Simulation summary

Formula; Space group; System; Method; Remark; Result
TaAg3; P-6m2; -; DFT (PBEsol); -; volume 17 Å³ per atom
arsenic sulfoiodide; P21/m, #11; in the unit cell of AsSBr; HSE06+D3; -; theoretical band gap 1.8 eV
Ca2SnSe3; P-3m1, #164; -; optB88-vdW; -; formation energy -1.7 eV per atom
GaAlPAs; R3m, #160; -; DFT-LDA; -; formation energy -0.4 eV per atom
LiYTe2; P-3m1, #164; -; SCAN+rVV10; -; theoretical smallest direct gap 2.047 eV
Y2In2Se5S; Cm, #8; [001] axis strained by -4.5%, remaining dimensions unchanged; r2SCAN+D3(BJ); without LO-TO splitting; highest zone-center phonon frequency 306 cm⁻¹
Pd3Ni3Ge2Si; P-62m; -; DFT (PBEsol); -; "lowest optical phonon at the zone centre (negative if imaginary) 103.2 cm⁻¹; resistivity from phonons at 300 K (in the basal plane) 17.72 μΩ cm; resistivity from phonons at 300 K (along c) 15.83 μΩ cm; electron-phonon coupling constant λ 0.215; electrons' mean free path at 300 K 11.91 nm"
Ge4Sn; R3m; -; HSE06 hybrid DFT; -; volume 25 Å³ per atom
CsKFeGeTe4; I222, #23; -; DFT (PBEsol); -; formation energy -0.4 eV per atom
Ti3Pd5; P4/mmm, #123; +1.5% (001) biaxial strain; HSE06 hybrid DFT; -; volume 16 Å³ per atom
RhSn; P63/mmc, #194; -; PET-OMAD-S (machine-learned potential); without LO-TO splitting; highest zone-center phonon frequency 211 cm⁻¹
Cs2InGaSe4; C2, #5; -; DFT-LDA; -; "longitudinal speed of sound in a polycrystal 2.365 km/s; transverse speed of sound in a polycrystal 1.257 km/s; elastic Debye temperature 130.3 K"
CdZn4Se4Te; R3m, #160; under an applied pressure of 2 GPa; DFT (PBEsol); -; volume 24 Å³ per atom
CuHg2BS4; I-4, #82; -; r2SCAN meta-GGA; -; volume 19 Å³ per atom
indium antimonate; F-43m, #216; -; DFT (PBEsol); -; formation energy -1.1 eV per atom
BCl; P42/nmc; at 1 GPa; HSE06+D3; -; theoretical band gap 4.1 eV